First-principles data

At the r²SCAN+rVV10 level, Sb2O3 (Pnnm) shows a total magnetic moment per atom of 0.0 Bohr magnetons per atom.
According to DFT (r2SCAN), SbBO3 (P2_1/c) has a total magnetic moment per atom of 0.0 Bohr magnetons per atom.
According to r²SCAN+rVV10, K3Mn2OsH9 (P63/mmc) has a total magnetic moment per atom of 0.0 Bohr magnetons per atom.
According to DFT (r2SCAN), ScBe2C2 (P6_3/mmc) has a total magnetic moment per atom of 0.0 Bohr magnetons per atom.
According to DFT (r2SCAN), KCuS (P4/nmm) has a total magnetic moment per atom of 0.0 Bohr magnetons per atom.
At the r²SCAN+rVV10 level, BAsTe3 (R3c) shows a total magnetic moment per atom of 0.0 Bohr magnetons per atom.
At the r²SCAN+U level, NaNdVO4 (P-42_1m) (remark: 4f moments left out) shows a total magnetic moment per atom of 0.0 Bohr magnetons per atom.
According to r²SCAN+U, Li2CoSiO4 (I-4) has a total magnetic moment per atom of 0.0 Bohr magnetons per atom.